According to HSE06 on r²SCAN geometries, an O atom (bonded to 1 Ga and 3 Zn at 1.91 to 2.04 Å) in amorphous Ga-Zn oxide (Ga:Zn = 1:2) (defect-free, quenched sample 5) (remark: such values missed their lab check; a learned potential made the glass) has a quadrupole coupling C_Q of ¹⁷O of -1.90 MHz.
According to DFT (r2SCAN), an O atom (bonded to 3 Ga at 1.84 to 2.01 Å) in amorphous Ga-Zn oxide (Ga:Zn = 1:1) (defect-free, quenched sample 4) (remark: such values missed their lab check; a learned potential made the glass) has a quadrupole coupling C_Q of ¹⁷O of 5.08 MHz and a field-gradient asymmetry η of 0.36.
According to HSE06 on r²SCAN geometries, an O atom (bonded to 1 In and 3 Zn; 3.10 Å from the defect) at an O vacancy holding one H (charge -1; as H on metal; the missing O was bonded to 2 In and 2 Zn; nearest metals Zn at 1.8 Å, In at 1.8 Å, Zn at 2.3 Å, In at 2.3 Å and Zn at 3.3 Å) in In-Zn-O in the amorphous phase (In:Zn at. ratio 2:1) (remark: such values missed their lab check; a learned potential made the glass; the structure isn't a minimum in HSE06; it may ionize in a larger cell; metals trap two of the electrons, and in HSE06 such forms are almost never as stable as charge +1; the sign means little, as η is near 1) has a quadrupole coupling C_Q of ¹⁷O of -2.35 MHz.
According to LAK on r²SCAN geometries, an O atom (bonded to 1 In and 2 Ga; 3.86 Å from the defect) at an O vacancy holding two H (charge +2; as one H on metal and a hydroxyl; the missing O was bonded to 1 In and 2 Ga; nearest metals Ga at 1.8 Å, Ga at 2.0 Å, In at 2.6 Å, In at 3.3 Å and In at 3.3 Å) in In-Ga-O in the amorphous phase (In:Ga at. ratio 2:1) (remark: such values missed their lab check; a learned potential made the glass; includes a lasting rearrangement of the glass) has a quadrupole coupling C_Q of ¹⁷O of 5.22 MHz.
At the HSE06 on r²SCAN geometries level, an O atom (bonded to 1 In and 2 Ga; 3.22 Å from the defect) at interstitial H (charge -1; as H on metal; nearest metals In at 1.8 Å, Ga at 2.9 Å, Ga at 3.0 Å, Ga at 3.2 Å and Ga at 3.3 Å) in In-Ga-O in the amorphous phase (In:Ga at. ratio 1:1) (remark: such values missed their lab check; a learned potential made the glass; usually not the lowest form at this charge) shows a quadrupole coupling C_Q of ¹⁷O of -6.12 MHz.
At the LAK on r²SCAN geometries level, an O atom (bonded to 1 In and 2 Zn; 3.01 Å from the defect) at interstitial H (charge -1; as H on metal; nearest metals Zn at 1.6 Å, Ga at 1.7 Å, Ga at 3.5 Å, In at 3.5 Å and In at 3.6 Å) in amorphous oxide with a metal composition of In:Ga:Zn = 1:1:2 (remark: such values missed their lab check; a learned potential made the glass; usually not the lowest form at this charge) shows a quadrupole coupling C_Q of ¹⁷O of 3.86 MHz.
At the HSE06 on r²SCAN geometries level, an O atom (bonded to 1 In, 1 Ga and 2 Zn at 1.82 to 2.14 Å) in amorphous In-Ga-Zn oxide (In:Ga:Zn = 2:1:3) (defect-free, quenched sample 5) (remark: such values missed their lab check; a learned potential made the glass) shows a quadrupole coupling C_Q of ¹⁷O of -1.94 MHz.
According to HSE06 on r²SCAN geometries, an O atom (bonded to 3 Ga; 3.06 Å from the defect) at interstitial H (charge -1; as a hydroxyl; nearest metals Ga at 2.4 Å, Ga at 2.4 Å, Ga at 2.6 Å, Ga at 2.6 Å and Ga at 2.6 Å) in amorphous Ga2O3 (remark: such values missed their lab check; a learned potential made the glass; metals trap two of the electrons; includes a lasting rearrangement of the glass) has a quadrupole coupling C_Q of ¹⁷O of 6.17 MHz.
According to LAK on r²SCAN geometries, an O atom (bonded to 1 In and 2 Ga; 3.90 Å from the defect) at interstitial H (charge -1; as H on metal; nearest metals Ga at 1.7 Å, In at 1.9 Å, In at 2.4 Å, Ga at 2.9 Å and Ga at 3.4 Å) in In-Ga-O in the amorphous phase (In:Ga at. ratio 1:2) (remark: such values missed their lab check; a learned potential made the glass; usually not the lowest form at this charge) has a quadrupole coupling C_Q of ¹⁷O of 3.90 MHz.
According to DFT (r2SCAN), an O atom (bonded to 1 In, 1 Ga and 2 Zn; 2.68 Å from the defect) at an O vacancy holding one H (charge -1; as H on metal; the missing O was bonded to 3 Ga; nearest metals Ga at 1.7 Å, Ga at 2.0 Å, Ga at 2.2 Å, Ga at 3.0 Å and Zn at 3.3 Å) in a-InGaZnO₄ obtained at a quenching rate of 3 K ps⁻¹ (remark: such values missed their lab check; a learned potential made the glass; metals trap two of the electrons, and in HSE06 such forms are almost never as stable as charge +1) has a quadrupole coupling C_Q of ¹⁷O of -2.25 MHz and a field-gradient asymmetry η of 0.55.
At the DFT (r2SCAN) level, an O atom (bonded to 3 Ga; 2.76 Å from the defect) at interstitial H (charge -1; as H on metal; nearest metals Zn at 1.6 Å, Zn at 1.7 Å, Ga at 3.3 Å, Zn at 3.4 Å and Zn at 3.5 Å) in amorphous Ga-Zn oxide (Ga:Zn = 1:5) (remark: such values missed their lab check; a learned potential made the glass; usually not the lowest form at this charge; includes a lasting rearrangement of the glass) shows a quadrupole coupling C_Q of ¹⁷O of 4.97 MHz and a field-gradient asymmetry η of 0.33.
According to LAK on r²SCAN geometries, an O atom (bonded to 2 In and 2 Zn; 3.81 Å from the defect) at interstitial H (charge -1; as H on metal; nearest metals Zn at 1.6 Å, Zn at 1.8 Å, Zn at 2.5 Å, In at 2.9 Å and Zn at 3.3 Å) in In-Zn-O in the amorphous phase (In:Zn at. ratio 1:2) (remark: such values missed their lab check; a learned potential made the glass; usually not the lowest form at this charge) has a quadrupole coupling C_Q of ¹⁷O of 1.83 MHz.
At the LAK on r²SCAN geometries level, an O atom (bonded to 3 In; 3.42 Å from the defect) at an O vacancy holding one H (charge +1; as H on metal; the missing O was bonded to 3 In; nearest metals In at 2.2 Å, In at 2.5 Å, In at 2.6 Å, In at 2.8 Å and Ga at 3.0 Å) in In-Ga-O in the amorphous phase (In:Ga at. ratio 3:1) (remark: such values missed their lab check; a learned potential made the glass) shows a quadrupole coupling C_Q of ¹⁷O of 4.14 MHz.
At the HSE06 on r²SCAN geometries level, an O atom (bonded to 3 Ga; 2.68 Å from the defect) at an O vacancy holding one H (charge +1; as H on metal; the missing O was bonded to 1 In and 2 Ga; nearest metals Ga at 1.6 Å, In at 2.3 Å, Ga at 2.7 Å, Ga at 2.9 Å and Ga at 3.2 Å) in In-Ga-O in the amorphous phase (In:Ga at. ratio 1:5) (remark: such values missed their lab check; a learned potential made the glass; includes a lasting rearrangement of the glass) shows a quadrupole coupling C_Q of ¹⁷O of 4.21 MHz.
According to HSE06 on r²SCAN geometries, an O atom (bonded to 3 In and 1 Zn; 3.24 Å from the defect) at interstitial H (charge -1; as a hydroxyl; nearest metals Zn at 2.5 Å, Ga at 2.7 Å, In at 2.7 Å, Zn at 2.7 Å and In at 2.9 Å) in amorphous oxide with a metal composition of In:Ga:Zn = 3:1:1 (remark: such values missed their lab check; a learned potential made the glass; it may ionize in a larger cell; metals trap two of the electrons, and in HSE06 such forms are almost never as stable as charge +1) has a quadrupole coupling C_Q of ¹⁷O of -3.68 MHz.
At the LAK on r²SCAN geometries level, an O atom (bonded to 2 In and 2 Zn; 3.45 Å from the defect) at an O vacancy holding one H (charge +1; as H on metal; the missing O was bonded to 4 Zn; nearest metals Zn at 1.9 Å, Zn at 1.9 Å, Zn at 2.1 Å, Zn at 2.6 Å and Zn at 3.2 Å) in In-Zn-O in the amorphous phase (In:Zn at. ratio 1:5) (remark: such values missed their lab check; a learned potential made the glass) shows a quadrupole coupling C_Q of ¹⁷O of 2.13 MHz.